Computed values

1. Tl₂Ga₂S₃Te [P3m1], at 2 GPa: r2SCAN+D3(BJ) (remark: without LO-TO splitting) highest-frequency Γ mode without LO–TO splitting 289 cm-1
2. MgAl₂O₄ spinel [Fd3̄m]: r2SCAN a 8.078 Å, ρ_calc 3.585 g/cc, mean NN distance 1.919 Å, mean bond length at the Al site for 6-fold coordination 1.916 Å; vs expt.: a = 8.08 Å, density 3.58 g/cm³ (spinel, transparent ceramic)
3. SrCaAu2As2 [Imm2]: r2SCAN (remark: doubtful: the cell and its end members may not have kept one structure) excess enthalpy over a mechanical mixture of P63/mmc SrAuAs and P63/mmc CaAuAs 8.884 meV/atom
4. AlC₂ [P6/mmm], in the unit cell of AlB₂: PET-OMat-S (machine-learned potential) lowest ω_opt(Γ) (< 0 if imaginary) -812.8 cm-1
5. BaAuSiGe₂ [I4mm]: r2SCAN+SOC calculated E_gap 0.0 eV
6. ScTiP₂ [R3̄m]: MACE-MPA-0 (machine-learned potential) volume per atom 17 Å3/atom
7. Hf₂TiTe₆ [P3̄m1], +2% (0001) biaxial strain, out-of-plane dimension fixed: r2SCAN-L density of states within about 0.2 eV of the Fermi energy 0.282 states/eV per atom
8. ScZnAlO4 [R3m], -1.2% uniaxial strain along [0001]: r2SCAN volume per atom 11 Å3/atom
9. BaCdSn [P6₃mc]: PBEsol density of states within about 0.2 eV of the Fermi energy 0.071 states/eV per atom, G_Hill 23.54 GPa, Young's modulus E in the Hill approximation 57.85 GPa, C11 81.30 GPa, C12 29.51 GPa, C13 26.78 GPa
10. Ni₃Ag₃Sn₂ [P6̄m2]: HSE06 heat of formation 0.1 eV/atom
11. CdPbSe₂ [C2/m]: PBEsol G_Hill 25.44 GPa, Young's modulus E in the Hill approximation 66.82 GPa, ω_max(Γ) of the simulation cell 157.7 cm-1, excess enthalpy over a mechanical mixture of Fm3̄m PbSe and Fm3̄m CdSe 9.379 meV/atom, Hill-averaged Poisson ratio 0.313, longitudinal sound velocity v_l (polycrystalline) 3.453 km/s
12. InSeO₃F [P2₁/m]: PBEsol heat of formation -1.4 eV/atom